Crystal  Symmetry  System  Functional  Remark  Result
hydroxylated monoclinic HfO2(-111), with 2.3 terminal OH and 2.3 bridging OH per nm²  -  surface Hf atom (bonded to 6 O, and to Cl of the adsorbate; 1.6 Å below the adsorbate-free surface's top heavy atom; one of 2 alike) beside the adsorbed product of the step O-H* + TiCl4 → O-TiCl3* + HCl, coverage 0.76 per nm²  PBEsol ΔSCF on r2SCAN+rVV10 geometries  its lab check passed, but had no case like this; the product may have lower forms; less sure for a transition metal in a compound  Hf 4f7/2 binding energy shift relative to the substrate peak 0.21 eV
surface-bound SiH3SiH2SiH2 on silicon-terminated CoSi2(111)  -  -  RPBE//rev-vdW-DF2  the same calculation in rev-vdW-DF2 missed its lab check; a pose with a barely broken bond is lower; some starts fell apart, so it may be short-lived  formation energy referenced to gas-phase SiH4 and H2 -0.09 eV
α-quartz SiO2  P3221  interstitial C, net spin 1 μB at charge +1 and 0 μB at charge 0  HISS  one charge is never the lowest (negative U); the same atoms are lower as another defect; such values missed their lab check  0 K emission peak width (FWHM) for capture of a CBM electron by the +1 charge state 0.76 eV; free-to-bound emission linewidth at 0 K (hole capture in charge state 0) 0.71 eV
Ir  Fm-3m  freestanding (110) thin film (t = 1.09 nm), 8-atomic-layer slab, ordered H adsorption on the top side at a coverage of 9.5 × 10¹⁴ atoms/cm²  PBEsol on rescaled r2SCAN geometries  -  Fermi-level DOS normalized per conductor atom 1.28 states/(eV atom)
amorphous form of Ga2O3  -  Ga atom (with a share of the trapped electrons; neighbours O at 1.90, 1.95 and 2.06 Å; nearest metal Ga at 2.63 Å; 1.64 Å from the defect) at an O vacancy (charge 0; the missing O was bonded to 2 Ga; nearest metals Ga at 1.3 Å, Ga at 1.6 Å, Ga at 3.0 Å, Ga at 3.5 Å and Ga at 3.7 Å)  LAK ΔSCF on r2SCAN geometries  not checked against measurements; a learned potential made the glass; includes a lasting rearrangement of the glass  ΔBE(Ga 2p) relative to the Ga mean in the defect-free film 0.29 eV
amorphous In-Ga-Zn oxide (In:Ga:Zn = 2:2:1)  -  O atom (bonded to 3 In and 1 Ga; to 3 In without the defect; 3.67 Å from the defect) at interstitial H (charge -1; as a hydroxyl; nearest metals Ga at 2.4 Å, In at 2.4 Å, Zn at 2.5 Å, Zn at 2.7 Å and In at 3.1 Å)  LAK on r2SCAN geometries  such values missed their lab check; a learned potential made the glass; metals trap two of the electrons, and in HSE06 such forms are almost never as stable as charge +1; includes a lasting rearrangement of the glass  C_Q(¹⁷O) -2.56 MHz
Gd-substituted Pbca Hf0.5Zr0.5O2 (antipolar orthorhombic), Gd/(all cations) = 6.25%, compensating O vacancy site fraction = 1.56%  -  epitaxially strained to the (111) plane of the polar phase at -2% biaxial strain, in its own lowest-energy orientation, single Hf15Zr15Gd2O63 SQS  DFT-LDA  not checked against measurements  energy relative to the polar o-phase (Pca2_1) film -10.7 meV per formula unit
cleavage of CHNH* into CH* and NH* on MnP-type RhSi(011) terminated by Si (axis convention b < a < c)  -  -  RPBE//rev-vdW-DF2  -  activation energy from the adsorbed reactant 1.88 eV
Cs5Cd2Tl11  Amm2  geometry optimized at the r²SCAN level, axis convention a < c < b  HSE06 + Boltzmann transport with a constant mean free path  the same calculation in r2SCAN missed its lab check; so anisotropic that a polycrystal's value can lie far from the mean  apparent Hall density at T = 295 K based on the magnitude of the average R_H 0.0687 ×10²² cm⁻³; Hall mobility per nanometre of carrier mean free path (T = 295 K) 14.5 cm²/Vs
bixbyite In2O3  -  native O interstitial complexed with a native O interstitial, charge 0, atom: O with 1 O at 1.49 Å and 2 In at 2.09 to 2.18 Å, part of the defect  r²SCAN  -  ground-state Bader charge of O -0.68 e; Bader charge difference Δq of O (defective minus pristine crystal) 0.61 e
Cl on O's site in amorphous In-Ga-Zn oxide (In:Ga:Zn = 2:3:1)  -  charge -1, as a chloride ion, with two electrons trapped near it, with Cl bonded to In at 2.51 Å, In at 2.64 Å, Ga at 2.65 Å, In at 2.86 Å  r²SCAN  a learned potential made the glass; the ion has left its site, so it's more like an interstitial near a neutral vacancy  highest harmonic vibrational frequency of the defect atoms (host fixed) 290 cm^-1; atoms-in-molecules (AIM) charge on that chlorine atom -0.68 e
isolated neutral Kr–Cd atom pair  -  head-on impact, CM-frame energies, lowest electronic state obtained  scalar-relativistic CCSD(T)  not checked against measurements  internuclear separation at closest approach for E = 1 eV 2.572 Å; internuclear separation at closest approach for E = 3 eV 2.187 Å; internuclear separation at closest approach for E = 10 eV 1.801 Å; internuclear separation at closest approach for E = 30 eV 1.484 Å; internuclear separation at closest approach for E = 100 eV 1.167 Å; internuclear separation at closest approach for E = 300 eV 0.918 Å